Computed values

gas-phase reaction Ge(NEt2)4 → Ge(NEt2)3 + NEt2 by ωB97M(2)//PBE0-D3(BJ) (remark: not checked against measurements) => bond dissociation enthalpy at 298 K 313.9 kJ/mol
amorphous HfO2 surface with an OH density of 6.7 nm⁻², reaction O-H* + HfI4 → O-HfI3* + HI at a full inhibitor layer of butanethiol (bound by BuSH + OH* → C4H9S* + H2O; 3.3 per nm²), less one molecule per cell,, surface cell area 1.19 nm², p = 10 Pa by transition-state theory on HSE06-D3(BJ)//r2SCAN+rVV10 (remark: not checked against measurements; one patch of a glass that a learned potential made; the separated products may be too high; with estimated vibrations) => Arrhenius activation energy of desorption of the gaseous product (250 °C) 0.54 eV, log10 of the rate constant of desorption of the gaseous product in s⁻¹ (250 °C) 10.3
m-ZrO2, point defect Rh_Zr, most stable geometry for each charge state by DD-r2SCAN (remark: not checked against measurements) => relaxation volume (charge 0) -1.2 Å³
bare Cu(111) surface, reaction Ta(NMe2)5 → Ta(NMe2)4* + NMe2* (Ta(NMe2)5 = pentakis(dimethylamido)tantalum) at a full inhibitor layer of acetylacetone (enol) (bound by Hacac → C5H7O2* + ½ H2; 2.7 per nm²), less one molecule per cell,, surface cell area 1.48 nm², p = 10 Pa by transition-state theory on r2SCAN+rVV10 (remark: not checked against measurements; an unconfirmed saddle; the inhibitors move aside, over an unknown barrier; the product can fall back, so it assumes a further step that takes 1 s; with estimated vibrations) => log10 of the net rate per site in s⁻¹, ignoring competing reactions (150 °C) -22.2, log10 of the net rate per site in s⁻¹, ignoring competing reactions (250 °C) -20.8, log10 of the net rate per site in s⁻¹, ignoring competing reactions (350 °C) -19.9
the reaction Mo(N(CH3)2)N* + H* → MoN* + HN(CH3)2* on Mo/N-terminated β-Mo2N(001) by RPBE//rev-vdW-DF2 (remark: this method puts whole depositions too far uphill) => reaction energy (each species adsorbed separately) 0.77 eV
amorphous Al2O3 surface with an OH density of 7.2 nm⁻², reaction O-H* + WCl5 → O-WCl4* + HCl at a full inhibitor layer of acetylacetone (enol) (bound by Hacac + OH* → C5H7O2* + H2O; 3.6 per nm²), less one molecule per cell,, supercell area of 1.11 nm² by optB88-vdW//r2SCAN+rVV10 (remark: not checked against measurements; one patch of a glass that a learned potential made; the slab has a lower form; the top may be a constrained point on the way into the layer) => transition-state energy (relative to the separated reactants) -0.72 eV, shift of the transition-state energy by the inhibitor (inhibited less uninhibited surface, each at its best site) 0.68 eV
Ga(OH)2(H2O)-OGa(OH)2(H2O) (Ga2O3 cluster model) + HF + H3O⁺ at TS1 of aqueous Ga-O bond cleavage, 3 further explicit waters, etchant at 1 mol/L, its parts already together, a path on which the metal first binds the new group; at this point: Ga-F forms by ωB97M-V/SMD//B3LYP-D4 => Ga-O Wiberg bond order (bond to the leaving group) 0.49, intrinsic atomic orbital charge on the central Ga 1.41 e, intrinsic atomic orbital charge on the leaving O -0.81 e, Ga-F Wiberg bond order (forming bond) 0.09
amorphous Ga-Zn-O with Ga:Zn = 5:1, O atom (bonded to 3 Ga; 3.01 Å from the defect) at interstitial H (charge -1; as a hydroxyl; nearest metals Ga at 2.4 Å, Ga at 2.4 Å, Zn at 2.9 Å, Ga at 2.9 Å and Ga at 3.3 Å) by HSE06 on r2SCAN geometries (remark: such values missed their lab check; a learned potential made the glass; metals trap two of the electrons, and in HSE06 such forms are almost never as stable as charge +1) => quadrupole coupling C_Q of ¹⁷O -5.85 MHz